Simulation summary

At the PBEsol level, monolayer α-In2Se3 (in a form with sixfold metals and the middle anion off-centre, on the polar form's lattice) (remark: not checked against measurements) shows a total energy minus that of the polar structure of 1.00 meV per 5-atom cell.

At the r²SCAN level, V migration by the interstitial mechanism in Ta4N5 (I4/m) shows a QTAIM (Bader) net atomic charge of V at the saddle point of 1.51 e, a V magnetic moment at the saddle point of 1.77 μB, a defect relaxation volume in the saddle-point configuration of 13.9 Å³ and a nearest vanadium-nitrogen distance at the transition state of 2.03 Å.

At the RPBE on r2SCAN geometries level, interstitially incorporated Zn in amorphous W2C (relaxed from the largest voids, mean over sites) (remark: not checked against measurements; a learned potential made the glass; the glass settled further at some sites) shows a solution energy relative to bulk Zn of 1.28 eV.

At the PBEsol at r2SCAN's lattice level, a vacancy of In next to interstitial H in CuAu-I ordered InGaAs2 (P-4m2) (In and Ga in alternate (001) planes (the real alloy is mostly random), charge -2, Cs symmetry, local vibrational mode: the 2nd highest of 3, a bend or wag of H across its bond to As) shows a harmonic frequency calculated in the 64-atom host supercell with one k-point of 565 cm-1.

According to r2SCAN+rVV10, the etch step (*N)2Si(OH)2 + H2O(g) → (*N)Si(OH)3 + *NH (H2O breaking the Si-N back bond; once the site has reacted with 1 H2O; the site also has a dative bond to *NH2) on (0001) face of beta-Si3N4 carrying 6.0 OH and 6.0 NH groups per square nanometer (1.50 nm² cell) (remark: one edge is a state of the slab's back; the surface is metastable, as it has a lower form) has a highest occupied orbital energy of the initial slab on the absolute vacuum scale of -6.43 eV and an E_LUMO − E_vac of the slab before reaction of -1.81 eV.

According to RPBE//rev-vdW-DF2, *CH3CH2OH → *CH2CH2OH + *H on C2H5*-precovered Ru(0001), 4.9 C2H5* nm⁻² (1.02 nm² cell) (remark: the layer has a lower arrangement that the search missed; the search may have missed a lower arrangement of the layer; the reactant is unbound in this method, so this means little) has a forward activation barrier from the adsorbed reactant of 1.46 eV.

At the HISS level, a Ca atom occupying a Ga lattice site complexed with a Cd atom occupying a Ga lattice site in wurtzite GaN (net spin 1 μB at charge -1 and 0 μB at charge -2, in a metastable form at charge -2) (remark: the pair isn't bound at some charges; from an extrapolated curve; such barriers missed their lab check, and real ones can be far lower) shows a classical hole capture barrier at charge -2 from the configuration coordinate diagram of 0.66 eV.

At the r2SCAN+rVV10 level, a regular Si-N bond near the interface of Si3N4 on the polar faces of Al0.25Ga0.75N (1.1 Å into the amorphous Si3N4 from interface 2, the N face, (000-1), of Al0.25Ga0.75N against Si3N4, total charge 0, reaction: among the atoms of Si-N + a free H atom, a step that forms N-H) (remark: one path at one site in one model; an end point may not be fully relaxed; the start is hardly a minimum; not checked against measurements) shows an EIS relative to neutral site + free H atom of -0.47 eV.